First-principles data

(101) Ra2TeH2 surface (I4/mmm), 4.2 Å thin film; TPSS (remark: doubtful: it includes the strain energy of another functional's geometry); surface energy 0.39 J/m²
(001) MgScGa surface (Pnma), 12.4 Å thin film; PET-OMAD-S (machine-learned potential); surface energy 1.27 J/m²
(110) Ti5Co4Al surface (P4/mmm), 4.1 Å thin film; EAM (force field); surface energy 1.62 J/m²
(001) Rh2MoO6 surface (P42/mnm), 4.5 Å thin film; GGA-PBEsol; surface energy 2.09 J/m²
(11-20) YScCS surface (R3m), 3.6 Å thin film; r²SCAN; surface energy 1.30 J/m²
(010) ordered W0.5Mo0.5Ge2 surface (Cmmm), 16.4 Å thin film; HSE (remark: doubtful: it includes the strain energy of another functional's geometry); surface energy 1.84 J/m²
Y3RhNi (P21/m), (110) surface, 13.7 Å film; GAM (remark: doubtful: it includes the strain energy of another functional's geometry); surface energy 1.43 J/m²
Au2Zn3 (P-3m1), (0001) surface, 10.6 Å film; GAM (remark: doubtful: it includes the strain energy of another functional's geometry); surface energy 0.62 J/m²